According to HSE, Si_Ge[0] (4-fold site) in GeSiC₃ (Cm) (periodic cell with 30 atoms) has an average DOS within approximately ±0.4 eV of the Fermi level of 0.085 states/eV per atom.
According to r²SCAN+SOC, Alᵢ[0] in SrPtCuAl₅ (Imm2) (periodic cell with 32 atoms) has an average DOS within approximately ±0.4 eV of the Fermi level of 0.281 states/eV per atom.
According to rVV10, Pb_Ta in 1T-tantalum disulfide (Pb doping level: 11.1%) (remark: doubtful: the cells may differ in a second way, such as a distortion that only some of them made, so their differences needn't come from the stated change) has an average DOS within approximately ±0.4 eV of the Fermi level of 0.411 states/eV per atom.
At the HSE level, Ag9Cu3Sn4 (Pm) (remark: doubtful) shows an average DOS within approximately ±0.4 eV of the Fermi level of 0.246 states/eV per atom.
According to LDA, V_Si[0] (site 3 of 3) in Ca₂Ni₃ZnSi₄ (P-4m2) (periodic cell with 30 atoms) has an average DOS within approximately ±0.4 eV of the Fermi level of 0.476 states/eV per atom.
According to r²SCAN, Fe3CoB4 (Cm) (remark: doubtful: it relaxed to a cell whose proportions differ from the given one's by over 8%) has an average DOS within approximately ±0.4 eV of the Fermi level of 0.493 states/eV per atom, a near-E_F spin polarization of -44.21 %, a modulus of rigidity (Hill average) of 163.8 GPa, a Hill-averaged Young's modulus of 407.6 GPa, a highest Γ-point phonon frequency of the simulation cell of 795.8 1/cm and a maximum site-projected spin moment of 2.216 μB.
At the rVV10 level, Bi substituting for Si (next to 2 Co, 2 Ni and 1 Si) in Hf2CoNi3Si4 (P-4m2) (25% Bi) shows an average DOS within approximately ±0.4 eV of the Fermi level of 0.729 states/eV per atom, a total magnetic moment per cell of 0.001 μB and a maximum site-projected spin moment of 0.001 μB.
At the r²SCAN level, Sn_Sb in a sheet of Cu₂Sb₂S₅ (site fraction 1/8) (remark: doubtful: the cells may differ in a second way, such as a distortion that only some of them made, so their differences needn't come from the stated change) shows an average DOS within approximately ±0.4 eV of the Fermi level of 0.496 states/eV per atom.
According to r²SCAN, Mn₂VCr₃W₂O₁₆ (Imm2) (remark: not the ground state; doubtful: the average over energy may be far from the value at the Fermi level itself, and can even change the other way) has an average DOS within approximately ±0.4 eV of the Fermi level of 0.218 states/eV per atom.
According to GGA-PBEsol, In₃AsSb₂ (P1) has an average DOS within approximately ±0.4 eV of the Fermi level of 0.415 states/eV per atom.
At the GGA-PBEsol level, Pt_Ni (next to 8 Ni and 4 Si) in VNi₆Si (P4/mmm) (Pt doping level: 4.17%) (remark: doubtful: the average over energy may be far from the value at the Fermi level itself, and can even change the other way) shows an average DOS within approximately ±0.4 eV of the Fermi level of 0.835 states/eV per atom.
According to GGA-PBEsol, Ni₅Ga₂Sb (I4/mmm) has an average DOS within approximately ±0.4 eV of the Fermi level of 0.526 states/eV per atom.
At the BEEF-vdW level, V_In[0] in Ba₂InTe₄ (P2₁/m) (periodic cell with 28 atoms) (remark: doubtful: the cells may differ in a second way, such as a distortion that only some of them made, so their differences needn't come from the stated change) shows an average DOS within approximately ±0.4 eV of the Fermi level of 0.566 states/eV per atom.
At the HSE level, HfZrTiN3 (P-6m2) shows an average DOS within approximately ±0.4 eV of the Fermi level of 0.218 states/eV per atom.
At the HSE level, Ag_Pd in SrMgPdGe₂ (I-4m2) (site fraction 1/5) shows an average DOS within approximately ±0.4 eV of the Fermi level of 0.245 states/eV per atom.
At the rev-vdW-DF2 level, Ta_Zr (4-fold site) in Zr₄GaC₂ (Cmcm) (site fraction 1/24) shows an average DOS within approximately ±0.4 eV of the Fermi level of 0.510 states/eV per atom.